DFT results

Q: What does r2SCAN+rVV10 give for niobium substituting for arsenic in As2Se3 (C2/m) (4i site, CN = 6 (Se), mean d = 2.68 Å)?
A: The d_min(Nb–Se), q = +2 is 2.45 Å, the off-center displacement of Nb (charge state +2) is 0.03 Å, the d_min(Nb–Se), q = +1 is 2.54 Å, the off-center displacement of Nb (charge state +1) is 0.10 Å, the d_min(Nb–Se), q = -1 is 2.46 Å and the off-center displacement of Nb (charge state -1) is 0.21 Å.